Calculated properties

crystal; system; method; mean Bader charge on the bonded Ti neighbors before the kick [e]
initially bare TiN(100), then modified (N replaced by 3 Cl: 2.8 per nm²); recoil ejection of TiCl4 from the surface, kick along the outward normal to the group TiCl4 as a whole with ligands that it shared with its neighbours, which has 1 Ti-N and 4 Cl-Ti bonds to the surface and whose Ti lies 0.48 Å below the highest atom, 0.71 nm² cell at 0 K; DFT-r2SCAN; 1.76